DFT results

the reaction N2H4* → 2 NH2* on Ru(0001) precovered with 0.6 cymene per nm² (1.59 nm² cell, cymene: p-cymene) was studied in optB88-vdW//rev-vdW-DF2 (remark: the same calculation in rev-vdW-DF2 missed its lab check on clean surfaces' barriers), where its forward barrier E_a,fwd, referenced to the adsorbed reactant equals 0.25 eV and its reverse activation energy relative to the separately adsorbed products equals 2.06 eV.
SiCl2CH3* dissociation to SiClCH3* + Cl* at the (110) surface of molybdenum was studied in optB88-vdW//rev-vdW-DF2 (remark: the same calculation in rev-vdW-DF2 missed its lab check; further bonds break past the saddle; the top lies below the separated reactants or products), where its forward barrier E_a,fwd, referenced to the adsorbed reactant equals -0.01 eV.